Computed values

We ran DFT-r2SCAN on the (010) surface of Mg2ZrO4 [C2/m] (6.6 Å film) and found that its conduction band minimum below the vacuum level is 1.77 eV.

When a (110)-oriented Hg2InSe surface [C2/m] (slab thickness = 3.9 Å) is calculated with DFT-HSE06, the conduction band minimum below the vacuum level is 3.66 eV.

When a sheet of AsP [P3m1] (1 layer) is calculated with r²SCAN+D3(BJ) (remark: doubtful), the conduction band minimum below the vacuum level is 4.18 eV.

We ran DFT-r2SCAN on a (110)-oriented AlGaInP3 surface [Cmc2_1] (slab thickness = 11.6 Å) and found that its conduction band minimum below the vacuum level is 3.73 eV.

When a nanosheet of H4IP [P4/nmm] (N = 3 layers) is calculated with vdW-DF-C09, the conduction band minimum below the vacuum level is 3.18 eV.

When a (100)-oriented HfO6SnSr2 surface [I4/m] (slab thickness = 5.7 Å) is calculated with DFT (LDA), the conduction band minimum below the vacuum level is 2.42 eV.

When the (010) surface of CaMnF6 [C2/m] (11.4 Å film) is calculated with DFT (LDA), the conduction band minimum below the vacuum level is 6.44 eV.

When the (101) surface of Li2GeF6 [P42/mnm] (8.1 Å film) is calculated with DFT-r2SCAN, the conduction band minimum below the vacuum level is 1.90 eV.

We ran vdW-DF-cx on a (100)-oriented orthorhombic yttrium indium oxide surface (slab thickness = 5.8 Å) and found that its conduction band minimum below the vacuum level is 3.86 eV.

When a sheet of MnS6F2 [C2/m] (2 layers) is calculated with r²SCAN+rVV10 (remark: not the ground state), the conduction band minimum below the vacuum level is 4.11 eV.

When a (001)-oriented PPtS surface [P2_13] (slab thickness = 11.6 Å) is calculated with TM, the conduction band minimum below the vacuum level is 5.12 eV.

When a (001) slab of HgSe (mercury selenide) [Pmmn] (slab thickness = 6.4 Å) is calculated with HSEsol, the conduction band minimum below the vacuum level is 4.31 eV.